Compound & Symmetry & Case & Functional & Defect formation energy [eV] \\
\hline
GeBiSb$_{3}$Te$_{7}$ & P3m1 & neutral missing Sb atom (site 2 of 3), 36-atom supercell, referenced to the pure elements & rev-vdW-DF2 & 1.8 \\